| crystal | symmetry | case | method | isomer shift against Ir metal (Ir) [mm/s] |
|---|---|---|---|---|
| BaIrBi$_{2}$ | Cmcm | 193Ir Mössbauer effect | r²SCAN+rVV10 | -0.39 |
| La$_{4}$Ir$_{2}$Cu | C2/m | 193Ir Mössbauer effect | r²SCAN | 3.15 |
| Y$_{7}$IrSe$_{5}$ | Cmc2$_{1}$ | 193Ir Mössbauer effect | r²SCAN+rVV10 | 2.25 |
| BaHfIr | P4/nmm | 193Ir Mössbauer effect | r²SCAN | 2.81 |
| Ti$_{2}$Fe$_{2}$CoIrAl$_{2}$ | P$\bar{4}$m2 | 193Ir Mössbauer effect | r²SCAN | 1.06 |
| Sr$_{2}$Ir$_{2}$O$_{7}$ | Fd$\bar{3}$m | 193Ir Mössbauer effect | r²SCAN | -0.51 |
| IrTeI | P2$_{1}$/m | 193Ir Mössbauer effect | r²SCAN+rVV10 | -0.77 |
| RhIr$_{2}$Te$_{6}$ | C2/m | 193Ir Mössbauer effect | r²SCAN | -0.63 |
| ScIrIn$_{5}$ | P4/mmm | 193Ir Mössbauer effect | r²SCAN | -0.83 |
| Ba$_{2}$IrAl | R3m | 193Ir Mössbauer effect | r²SCAN+rVV10 | 1.58 |
| LaIrSiH | P4/nmm | 193Ir Mössbauer spectrum | r²SCAN | -0.01 |
| FeCo14Ir | Amm2 | 193Ir Mössbauer spectrum | r²SCAN | 1.27 |